| compound | space group | case | theory | result |
|---|---|---|---|---|
| intermetallic TaW<sub>4</sub>Mo | P-3m1 | neutral Ta-on-W antisite defect (next to 3 Mo and 5 W), 36-atom supercell | r2SCAN+D3(BJ)+SOC | density of states within about 0.4 eV of the Fermi energy 0.392 states/eV per atom |
| gadolinium nickel oxide GdNi<sub>2</sub>O<sub>4</sub> | I4<sub>1</sub>/a | Ni-site Co, 1 out of 8 | r²SCAN | density of states within about 0.4 eV of the Fermi energy 0.309 states/eV per atom; spin polarization ratio near the Fermi energy -59.88 %; cell spin magnetic moment 33 μB; max. atomic spin moment m<sub>s</sub> 6.751 μB |
| intermetallic Ni<sub>5</sub>Sn<sub>7</sub> | I4mm | - | HSE03 | density of states within about 0.4 eV of the Fermi energy 0.331 states/eV per atom |
| calcium hafnium zirconium arsenide Ca<sub>3</sub>Hf<sub>2</sub>ZrAs<sub>6</sub> | C2/m | - | GGA-PBEsol | density of states within about 0.4 eV of the Fermi energy 0.178 states/eV per atom |
| intermetallic Ba<sub>2</sub>MgPd<sub>4</sub>In<sub>3</sub> | P-4m2 | neutral Mg-on-Pd antisite defect (site 1 of 3), 30-atom supercell | GGA-PBEsol | density of states within about 0.4 eV of the Fermi energy 0.573 states/eV per atom |
| hafnium titanium germanide HfTiGe | P4/nmm | neutral vacancy on the Ge sublattice, 24-atom supercell | GGA-PBEsol | density of states within about 0.4 eV of the Fermi energy 0.867 states/eV per atom |
| Ca2Zn3 | Immm | - | TM | density of states within about 0.4 eV of the Fermi energy 0.558 states/eV per atom |
| barium iridium gallium nitride Ba<sub>2</sub>IrGaN | P4/mmm | - | LDA | density of states within about 0.4 eV of the Fermi energy 0.586 states/eV per atom |
| intermetallic NbSn<sub>5</sub> | Pmma | Nb-site Ta, 1 out of 4 | r²SCAN | density of states within about 0.4 eV of the Fermi energy 0.428 states/eV per atom |
| ZrCo3Si2 | P6/mmm | Ge substituting for Si, 1 in 12 | r2SCAN+SOC | density of states within about 0.4 eV of the Fermi energy 0.570 states/eV per atom |
| YAgIn5 | P4/mmm | Cu substituting for Ag, 1 in 4 | GGA-PBEsol | density of states within about 0.4 eV of the Fermi energy 0.422 states/eV per atom |
| yttrium chromium germanide YCr<sub>6</sub>Ge<sub>6</sub> | P6/mmm | - | GGA-PBEsol | density of states within about 0.4 eV of the Fermi energy 0.805 states/eV per atom |